Calculated properties

At the rev-vdW-DF2 level, orthorhombic N6 Nb2 Ti3 V1 in Amm2 shows an electronic DOS in a window of about ±0.4 eV centered on the Fermi energy of 0.464 states/eV per atom.
At the GGA-PBEsol level, orthorhombic Ge8 Pd1 Y4 in Pmm2 (pressure: 5 GPa) shows an electronic DOS in a window of about ±0.4 eV centered on the Fermi energy of 0.370 states/eV per atom.